According to r²SCAN+rVV10, a freestanding (110)-oriented rutile TiO2 (P42/mnm) film 6 cation layers thick (2×1 cell, bare, doped with 1 Sr for Ti and 1 O vacancy per 38 Å² cell, dopants in the second cation layer) (remark: not checked against measurements) has a solution energy (taking up rock-salt SrO and giving off rutile TiO2) of 0.749 eV per Sr and a change on doping in the vacuum-level step (face near the dopants minus far face) of 0.34 eV. According to r²SCAN on r²SCAN+rVV10 geometries, a free-standing (001) film of 6 cation layers cut from monoclinic (P21/c) ZrO2 (2×1 cell, bare, doped with 1 Sr for Zr and 1 O vacancy per 54 Å² cell, dopants in the outermost cation layer) (remark: not checked against measurements) has a solution energy (taking up rock-salt SrO and giving off monoclinic ZrO2) of -1.002 eV per Sr and a change on doping in the vacuum-level step (face near the dopants minus far face) of -1.79 eV.